{"formula": "Sr2HfTiO6", "sg": "I4/m", "xc": "SevenNet-l3i5 (machine-learned potential)", "remark": "doubtful: the cell and its end members may not have kept one structure", "enthalpy of mixing ΔH_mix from the I4/mcm end members SrTiO3 and SrHfO3 [meV per atom]": 10.19}